DFT results

Within r²SCAN, Ta at an interstitial site in beta-SiC is found to have a distance from the Ta atom to its nearest neighbour, C (charge +4) of 1.97 Å, a distance from the Ta atom to its nearest neighbour, C (charge +3) of 1.87 Å, a distance from the Ta atom to its nearest neighbour, C (charge +2) of 1.92 Å and a distance from the Ta atom to its nearest neighbour, C (charge 0) of 1.91 Å.